First-principles data

We ran DFT-r2SCAN on InMg4Sr5 (P4/mmm) and found that its E_f is -0.15 eV/atom. We ran DFT-r2SCAN on Ba3PbTa2O9 (P-3m1) and found that its 5p-projected electron count per Ba site in the occupied bands is 5.9, its DOS-weighted average of E − E_VBM over occupied Ba 5p states is -12.12 eV, its 6s-projected electron count per Pb site in the occupied bands is 1.8, its DOS-weighted average of E − E_VBM over occupied Pb 6s states is -5.60 eV, its 6p-projected electron count per Pb site in the occupied bands is 0.9 and its DOS-weighted average of E − E_VBM over occupied Pb 6p states is -4.27 eV.